Computed values

symmetric Σ5 [001] tilt grain boundary on the (210) plane of CsCl-type NiAl containing Cu in place of Al, 5.45 solutes per nm² of boundary
functional: r²SCAN
shortest Cu-Ni distance: 2.52 Å
shortest Cu-Al distance: 2.73 Å
shortest Cu-Cu distance: 2.86 Å
Bader charge of the Cu solute: -0.15 e
expansion normal to the boundary, relative to the clean one: -0.10 Å